Simulation summary

Within transition-state theory on HSE06-D3(BJ)//r2SCAN+rVV10, the reaction Si-H* + HfCl4 → Si-HfCl3* + HCl (ligand exchange on a hydrogen-ended surface) on Si(100)-(2×1), with one H on each dimer atom (1.18 nm² cell) (remark: not checked against measurements; the products lie above the transition state) is found to have a log10 of the rate of crossing the barrier in s⁻¹ (from the gas at 1 Torr, per free site, 100 °C) of -11.4, a log10 of the rate of crossing the barrier in s⁻¹ (from the gas at 1 Torr, per free site, 200 °C) of -8.6, a log10 of the rate of crossing the barrier in s⁻¹ (from the gas at 1 Torr, per free site, 300 °C) of -6.7, a log10 of the rate of crossing the barrier in s⁻¹ (from the gas at 1 Torr, per free site, 400 °C) of -5.4, a log10 of the rate constant of crossing the barrier in s⁻¹ (from the adsorbed state, 100 °C) of -8.4 and a log10 of the rate constant of crossing the barrier in s⁻¹ (from the adsorbed state, 200 °C) of -3.8.

Within transition-state theory on HSE06-D3(BJ)//r2SCAN+rVV10 with a ωB97M-V cluster correction, the reaction SiH2Cl2(g) → SiHCl2* + H* (dissociative adsorption) at two bonded surface atoms (bare Ge and bare Ge) on Si(110) with H termination away from the reaction site (surface cell area 1.25 nm²) (remark: r2SCAN+rVV10 missed its lab check on barriers) is found to have a log10 of the rate of crossing the barrier in s⁻¹ (from the gas at 1 Torr, per free site, 400 °C) of -1.8, a log10 of the rate of crossing the barrier in s⁻¹ (from the gas at 1 Torr, per free site, 600 °C) of -1.1, a log10 of the rate of crossing the barrier in s⁻¹ (from the gas at 1 Torr, per free site, 800 °C) of -0.6, a log10 of the rate of crossing the barrier in s⁻¹ (from the gas at 1 Torr, per free site, 1000 °C) of -0.3, a log10 of the rate constant of crossing the barrier in s⁻¹ (from the adsorbed state, 400 °C) of 5.8 and a log10 of the rate constant of crossing the barrier in s⁻¹ (from the adsorbed state, 600 °C) of 7.1.

Within transition-state theory on HSE06-D3(BJ)//r2SCAN+rVV10 with a CCSD(T) cluster correction, the reaction H(g) + Cl* → HCl(g) (abstraction by a radical) at a surface Ge atom on Ge(110) surface covered with adsorbed chlorine (surface cell area 1.36 nm²) (remark: r2SCAN+rVV10 missed its lab check on barriers; includes the strain of a crowded layer) is found to have a log10 of the rate of crossing the barrier in s⁻¹ (from the gas at 1 Torr, per free site, 300 °C) of 4.6, a log10 of the rate of crossing the barrier in s⁻¹ (from the gas at 1 Torr, per free site, 400 °C) of 4.9 and a log10 of the rate of crossing the barrier in s⁻¹ (from the gas at 1 Torr, per free site, 500 °C) of 5.1.

Within transition-state theory on HSE06-D3(BJ)//r2SCAN+rVV10, the reaction W(CO)6 → W(CO)5* + CO (neutral ligand's displacement) on α-cristobalite SiO2(101) with 4.9 single silanols per nm² (1.63 nm² cell) (remark: not checked against measurements) is found to have a log10 of the rate of crossing the barrier in s⁻¹ (from the gas at 1 Torr, per free site, 100 °C) of -12.1, a log10 of the rate of crossing the barrier in s⁻¹ (from the gas at 1 Torr, per free site, 200 °C) of -9.4, a log10 of the rate of crossing the barrier in s⁻¹ (from the gas at 1 Torr, per free site, 300 °C) of -7.6, a log10 of the rate of crossing the barrier in s⁻¹ (from the gas at 1 Torr, per free site, 400 °C) of -6.3, a log10 of the rate constant of crossing the barrier in s⁻¹ (from the adsorbed state, 100 °C) of -7.6 and a log10 of the rate constant of crossing the barrier in s⁻¹ (from the adsorbed state, 200 °C) of -3.3.